{"formula": "Nb2Be17", "sg": "R-3m", "xc": "r2SCAN", "B0 [GPa]": 144, "measured": "bulk modulus 141 GPa (hR19)"}